Calculated properties

We ran r²SCAN+rVV10 on a surface Mo atom (bonded to O and 10 Mo, and to F of the adsorbate; 1.1 Å below the adsorbate-free surface's top heavy atom; one of 4 alike) beside reacted F2 (split into 2 × F (on Mo)) on Mo(110), with half a layer of O in threefold hollows (2×1) (coverage 0.89 per nm²) (remark: other products may be lower) and found that its bond length Mo-O is 2.05 Å, its shortest bond length Mo-Mo is 2.54 Å, its longest bond length Mo-Mo is 3.25 Å and its bond length Mo-F (to the adsorbate) is 2.32 Å.